First-principles data

| Compound | Symmetry | Case | Theory | Remark | Result | experimental value |
|---|---|---|---|---|---|---|
| CdZnSeTe | R3m, #160 | substitutional silver impurity at the zinc site, 1 in 7 | GGA-PBE | doubtful: it includes the strain energy of another functional's geometry | energy of substitution 1.06 eV | - |
| ZrSn2S3Se3 | Cm, #8 | - | r2SCAN+D3(BJ) | - | electron effective mass 0.76 m_0 | - |
| wurtzite GaN | P63mc | - | HSE06@PBE | - | calculated band gap 2.90 eV | band gap = 3.39 eV (2H, direct) |
| HfVB4 | Immm, #71 | - | PET-OMAD-S (machine-learned potential) | - | average volume per atom 8.8 Å³/atom | - |
| InAgTe2 | P-42_1m, #113 | (100) facet, 14.7 Å film | PET-OMat-S (machine-learned potential) | - | γ_surf -0.07 J m-2 | - |
| LaPd2Ge2 | I4/mmm, #139 | (100) facet, 4.3 Å film | GGA-PBEsol | - | density of states within about 0.2 eV of the Fermi energy 0.833 states/eV per atom | - |
| VTiO4 | Cmmm | (010) surface, 6.5 Å film | SevenNet-0 (machine-learned potential) | - | γ_surf 0.32 J m-2 | - |
| HfNiGeSi | Pmn2_1, #31 | - | AM05 | - | density of states within about 0.2 eV of the Fermi energy 0.327 states/eV per atom | - |
| Ta2W2Mo2As5P | Cm, #8 | - | LDA | - | average distance between P and its 6 nearest neighbours 2.485 angstrom; average distance between As and its 6 nearest neighbours 2.546 angstrom | - |
| TaTi | Pm-3m, #221 | - | r²SCAN | - | average volume per atom 17.4 Å³/atom | - |
| wurtzite gallium monoarsenide | - | (10-10) facet, 10.4 Å film | PBE+D3(BJ) | - | IP 4.73 eV | GaAs (F-43m): ionisation energy = 5.4 eV |
| Ge7C | P3m1, #156 | - | GGA-PBEsol | - | density of states within about 0.4 eV of the Fermi energy 0.136 states/eV per atom | - |